Calculated properties

Sr3Al2O6 (tristrontium aluminate) [I-4, tetragonal] / HSE06 / average volume per atom 16.2 Å³/atom
Nb2CSe2(0001) [P-3m1, trigonal] / vdW-DF-cx / workfunction 5.18 eV
AlGa2N3(132) [Imm2, orthorhombic] / PBEsol / specific surface energy 2.11 J/m^2
K2Na2NbW3O12 [Pmm2], (111) surface / r2SCAN / specific surface energy 1.20 J/m^2